Simulation summary

Within r²SCAN, the spinel CuZr2S4 (100) surface (terminated by half a layer of Cu over Zr2S4) is found to have a mean surface energy γ of 0.65 J/m2 and a mean tensile surface stress τ (in-plane average) of 0.2 N/m. the BaMgNiF6 (10-11) surface (space group P-31c, trigonal) (terminated by F over F and Ni, from the bulk band edges) was studied in r2SCAN+U, where its electron affinity equals 2.00 eV.